Computed values

Q: What does r²SCAN give for a (011)-oriented NaHoP$_{4}$O$_{12}$ surface (P2$_{1}$/c, no. 14)?
A: The specific surface energy is 0.68 J/m^2.